First-principles data

At the r2SCAN+rVV10 level, the interface between In(101) and ZrSiO4(100) (zircon structure) (remark: this method failed a lab check: a work of adhesion's change between two substrates) shows a work of separation of 0.56 J/m², a work of adhesion (at most twice the metal's surface energy) of 0.56 J/m² and a contact angle of 85 degrees.

At the r2SCAN+rVV10 level, Al(111) [Fm-3m] with a Cu2SnTe3(101) [Imm2] overlayer shows a work of separation of 1.12 J/m², a shortest distance across of 2.54 Å and a contact potential of 0.31 eV.